{"compound": "Hf2TiS2Se4", "system": "sheet", "method": "DFT-r2SCAN", "lattice constant a [Å]": 3.669, "lattice constant b [Å]": 19.07, "height between the outermost atoms [Å]": 3.118}
{"compound": "CaLa", "system": "(110) film, slab thickness ca. 10 Å, Miller indices {100} in the underlying cubic lattice, Sr substitution at the outermost Ca positions", "method": "DFT-r2SCAN", "work function [eV]": 2.68}